DFT results

We ran r²SCAN on Sr2C2S [Cmme] and found that its volume is 23.0 Å³ per atom.
When Mn2GeP [P-6m2] is calculated with r²SCAN, the volume is 15.2 Å³ per atom.